We ran PBEsol on neutral Caᵢ in Ca₂ZnN₂ (I4/mmm, tetragonal) (25-atom cell, μ_i = μ_i(pure element)) and found that its energy of formation is 2.41 eV.

When neutral V_La in B1 LaAs (simulation box of 32 atoms) is calculated with r2SCAN, the density of states within about 0.4 eV of the Fermi energy is 0.356 states/eV per atom.